DFT results

Formula, Space group, Case, Method, Calculated energy band gap [eV]
Ir3Pd, Pmmn, lattice fixed to that of Co3Pd, HSE, 0.00